When La4SbSe2S in Imma is calculated with DFT-r2SCAN, the lattice constant a is 8.714 angstrom, the unit cell dimension b is 8.762 angstrom, the unit-cell parameter c is 12.36 angstrom, the mass density is 6.105 g/cc, the average nearest-neighbour interatomic distance is 3.058 angstrom and the smallest interatomic separation is 3.025 angstrom.
When a neutral Al vacancy (next to 4 Al, 6 Cu and 2 Zr) in ZrCu7Al5 in Cm (26-atom cell, from the pure elements) is calculated with DFT-r2SCAN, the formation energy E_f is 2.42 eV.
We ran DFT (LDA) on the (100) surface of HfCuGe2 in P4/nmm (5.6 Å film) and found that its DOS within ~0.2 eV of E_F is 0.657 states/eV per atom.
We ran WC on the (100) surface of BeZnS2 in Pna21 (12.4 Å film) and found that its E_vac − E_CBM is 3.14 eV.
When the Nb_Zn defect in chalcopyrite ZnSiAs2 (Nb doping level: 10%) is calculated with DFT-PBEsol, the net μ_spin per cell is 1 μ_B and the largest local spin magnetic moment μ_spin is 0.531 μ_B.
We ran DFT-PBEsol on rhombohedral perovskite LaCrO3 and found that its theoretical largest gap near E_F is 1.322 eV and its theoretical HOMO-LUMO gap is 1.322 eV. Experiment gives LaCrO3 (Pnma) a band gap of 3.21 eV (powder).
When the (0 1 0) facet of PuNiC2 in Amm2 (t_film = 6.8 Å) is calculated with DFT-HSE06, the DOS within ~0.2 eV of E_F is 0.199 states/eV per atom, the spin polarization near E_F is 10.86 % and the largest local spin magnetic moment μ_spin is 4.634 μ_B.
When the (1 0 0) facet of KMnCl3 in P4/mbm (t_film = 10.3 Å) is calculated with HSE03 (remark: not the ground state), the largest local spin magnetic moment μ_spin is 4.601 μ_B.